Computed values

With GGA-PBE, we obtain for ordered In$_{0.5}$Al$_{0.5}$N (space group I-42d) an atomic volume of 13.1 Å3/atom.
Calculations on HfTiVN3 (space group P3m1) (at 8 GPa) with r²SCAN yield a volume strain ε$_{V}$ of -2.664 %.